Computed values

Within r²SCAN, O vacancy near the amorphous HfO2/amorphous In2O3 interface (site in the amorphous In2O3 film, 6.5 Å off interface 1, CN = 4 (In)) (remark: one site in one model; one charge is only metastable; the glass itself may hold the carrier; a charge may be bound only by the small cell; the same calculation in HSE06 missed its lab check) is found to have a +1/0 trap level above the valence band edge of amorphous In2O3 of 1.66 eV.